binary-encounter-Bethe (BEB) theory on Hartree-Fock orbitals with an ωB97M-V threshold run on gaseous Ru(iPrCp), name: (isopropylcyclopentadienyl)ruthenium (remark: not checked against measurements; Hartree-Fock's electronic state may differ from DFT's) finished: total EI cross section (8 eV) = 0.546 Å², total EI cross section (10 eV) = 1.49 Å², total EI cross section (12 eV) = 2.92 Å², total EI cross section (15 eV) = 5.55 Å², total EI cross section (20 eV) = 10.8 Å², total EI cross section (30 eV) = 18.3 Å²
binary-encounter-Bethe (BEB) theory on Hartree-Fock orbitals with an ωB97M-V threshold run on gaseous Mo(NtBu)2(NMe2), name: bis(tert-butylimido)(dimethylamido)molybdenum (remark: not checked against measurements; Hartree-Fock's electronic state may differ from DFT's) finished: total EI cross section (8 eV) = 0.161 Å², total EI cross section (10 eV) = 0.592 Å², total EI cross section (12 eV) = 1.62 Å², total EI cross section (15 eV) = 4.44 Å², total EI cross section (20 eV) = 12.3 Å², total EI cross section (30 eV) = 24.1 Å²